* MnFe₂Ge₃ [Cmmm]: r²SCAN density 7.23 g/cm³, energy above competing phases 54 meV/atom, cohesive energy 4.07 eV/atom, states at Fermi level 0.43 per eV per atom
* Hf2Pt3 [I4/mmm]: r²SCAN shear modulus 69 GPa, Young's modulus 186 GPa
* AcNi₂Ge [R3̄m]: r²SCAN formation energy -0.52 eV per atom
* CuPd₅S₈ [F4̄3m]: r²SCAN net magnetic moment 0.00 μB per atom
* Zn₃AuGaS₅ [P1]: HSE06 calculated band gap 2.72 eV
* LuMn₆Sn₆ [P6/mmm]: r²SCAN shear modulus 50 GPa, Young's modulus 119 GPa
* AsSe₂ [C2/m]: r2SCAN+D4 bulk modulus 27 GPa
* (213̄0) Sc₄Bi₃Te surface [P6₃/mmc]: r2SCAN+rVV10 work function 3.92 eV
* Cu2HgGeTeS3 [Cm]: r²SCAN volume 21.9 Å³ per atom
* Ra4GeSiS8 [Pmc21]: r2SCAN+rVV10 volume 27.8 Å³ per atom
* (110) LaCoNi₄ surface [Cmmm]: r²SCAN adsorption energy of C by r2SCAN 1.518 eV, adsorption energy of CH3 by r2SCAN -0.24 eV, adsorption energy of C less that of CH3 by r2SCAN 1.76 eV
* CoNi₃Si₈ [Pm3̄m], non-spin-polarized: r²SCAN density 4.98 g/cm³, cohesive energy 5.07 eV/atom, states at Fermi level 0.139 per eV per atom
* MgRh₇ [Fm3̄m]: r²SCAN density 11.15 g/cm³, energy above competing phases -17 meV/atom, cohesive energy 5.12 eV/atom, states at Fermi level 0.98 per eV per atom
* Zr₄N₃ [C2/m]: r²SCAN elongation of the equilibrium shape 1, flatness of the equilibrium shape 1.03, share of the equilibrium shape on its main form of face 63 %, mean surface energy of the equilibrium shape 1.67 J/m², formation energy of a 5 nm particle -1.497 eV per atom, sphericity of the equilibrium shape 0.83
* CuHg₂GaSe₄ [I4̄], elements: metals: r²SCAN energy of the cheapest swap of two unlike atoms 0.21 eV
* Bi₁₄WO₂₄ [P1]: r²SCAN density 8.70 g/cm³, energy above competing phases 5 meV/atom, cohesive energy 4.18 eV/atom
* Sc₂TiO₅ [Cmc2₁], Al_Ti: the study of a defect (r2SCAN, against HSE06's band edges) defect's formation energy in mid-gap, under the growth that favours it 0.86 eV
* (331) Sc₆Mg₂C surface [Fm3̄m]: r²SCAN work function 3.52 eV
* Na₃GdI₃Br₃ [R3]: r2SCAN+rVV10 volume 34.1 Å³ per atom
* (010) Cd₂NiTeO₆ surface [P2₁/c]: r2SCAN+U adsorption energy of H on an anion -0.62 eV
* ikunolite (Bi₄S₃): r²SCAN net magnetic moment 0.00 μB per atom
* BaCa2In6O12 [P-6]: r²SCAN density 6.60 g/cm³, energy above competing phases -5 meV/atom, cohesive energy 4.84 eV/atom
* CdSn₂As₂ [R3̄m]: the RPA on formation and cohesion (on r2SCAN's orbitals) (remark: from white Sn) formation energy by the RPA -0.09 eV per atom
* CoNiGe [P63/mmc]: r²SCAN density 9.15 g/cm³, energy above competing phases 109 meV/atom, cohesive energy 4.49 eV/atom, states at Fermi level 0.60 per eV per atom